When RhOCp adsorbed on Rh(211) is calculated with rev-vdW-DF2 (remark: a bond is so stretched that an adsorbate may be little more than its pieces), the shortest bond between an Rh atom of the adsorbate and an Rh atom of the surface is 2.59 angstrom, the nearest surface Rh distance from adsorbate C is 2.15 angstrom, the nearest surface Rh distance from adsorbate O is 2.00 angstrom, the max. C-C bond length (adsorbate) is 1.49 angstrom and the Rh-O bond length of the adsorbed species is 1.99 angstrom.